Computed values

| crystal | space group | system | functional | remark | result | experimental value |
|---|---|---|---|---|---|---|
| NiFe₃ | Immm, no. 71 | - | DFT (PBEsol) | - | E_f 0.05 eV/atom | - |
| LiRu₂Mn | R3̄m, no. 166 | - | TASK | - | net magnetization 0.00 Bohr magnetons per atom | - |
| Co₃AgRu₃ | R3m, no. 160 | - | PET-OMat-S (machine-learned potential) | - | arithmetic mean of the Voigt and Reuss shear moduli 92.36 GPa; E_Hill 238.8 GPa; elastic tensor component C11 374.5 GPa; elastic tensor component C12 143.2 GPa; elastic tensor component C13 96.38 GPa; elastic tensor component C33 320.3 GPa | - |
| Ag₅ScAs | P4/mmm, no. 123 | +2% biaxial strain parallel to (001), zero out-of-plane strain | SCAN+rVV10 | - | theoretical Eg 0.00 eV | - |
| Hf₂GaRbO₆ | P4/mmm, no. 123 | biaxial ε∥ = +1.5%, (110) plane | DFT (PBEsol) | - | theoretical Eg 1.55 eV | - |
| Zn₂PdCu₃Ca | Fmm2, no. 42 | biaxial ε∥ = +1.6%, (001) plane | vdW-DF | - | density of electronic states g(E) within roughly 0.2 eV on either side of the Fermi level 0.361 states/eV per atom | - |
| Rh₈Ge | I4/mmm, no. 139 | - | DFT (PBEsol) | - | E_f -0.07 eV/atom | - |
| SnIrHfLi | F4̄3m, no. 216 | - | PET-OMat-S (machine-learned potential) | - | arithmetic mean of the Voigt and Reuss shear moduli 73.45 GPa; E_Hill 188.4 GPa; elastic tensor component C11 207.2 GPa; elastic tensor component C12 112.8 GPa; elastic tensor component C44 98.85 GPa; Poisson's ratio (Hill) 0.282 | - |
| KB₃S₅ | P1, no. 1 | - | HSE06 hybrid DFT | doubtful | harmonic average of the effective mass of holes over crystal directions 1.932 m_0 | - |
| barium hexafluorosilicate | R3̄, no. 148 | same cell size and shape as SrSiF₆ | DFT (PBEsol) | - | E_onset (α = 10 μm⁻¹) 8.527 eV; power reflection coefficient at 589 nm 3.820 %; optical constant n at 589 nm 1.486; k at 589 nm 0.000; optical constant n at 193 nm 1.597; k at 193 nm 0.000 | - |
| UPtIn | P-62m | +4.5% biaxial strain in the (10-10) plane | HSE06 hybrid DFT | - | net magnetization 0.85 Bohr magnetons per atom | unstrained UPtIn (Fe2P type, P-62m): saturation moment per atom 0.0833 μB (polycrystal, 4.2 K, spontaneous moment) |
| Ga₆PAs₅ | R3, no. 146 | - | PET-MAD-S 1.6 (machine-learned potential) | - | elastic tensor component C44 34.44 GPa; Poisson's ratio (Hill) 0.238; empirically estimated Vickers hardness 6.301 GPa; longitudinal wave speed cL in a polycrystal 4.881 km s⁻¹; transverse acoustic velocity vT in polycrystalline form 2.862 km s⁻¹; Debye characteristic temperature from elastic data 335.2 K | - |
| Al₂Ca₂S₅ | P3̄m1, no. 164 | - | r²SCAN+D3(BJ) | - | harmonic average of the effective mass of holes over crystal directions 0.769 m_0; arithmetic mean of the Voigt and Reuss shear moduli 25.44 GPa; E_Hill 64.82 GPa; elastic tensor component C11 103.4 GPa; elastic tensor component C12 39.40 GPa | - |
| WHfSeTe₃ | Pm, no. 6 | - | HSE06 hybrid DFT | doubtful: it includes the strain energy of another functional's geometry | E_f -0.48 eV/atom | - |
| Nb2Te9 | C2/c | - | rev-vdW-DF2 | - | E_f -0.26 eV/atom | - |
| Ni₄Pt₇ | P1̄, no. 2 | biaxial ε∥ = +2%, (010) plane | PBEsol+DMFT | - | largest persistent d-electron local moment in the paramagnet 0.427 μ_B; largest instantaneous d-shell magnetic moment 1.060 μ_B; m*/m_band 1.662 | - |